Calculated properties

When monoclinic ZnCd3Te4 [Pm] is calculated with AM05 (remark: doubtful: it includes the strain energy of another functional's geometry), the formation energy per atom is -0.40 eV per atom. We ran HSE06 on orthorhombic Ge3TiO8 [Pmmm] and found that its calculated band gap is 3.04 eV.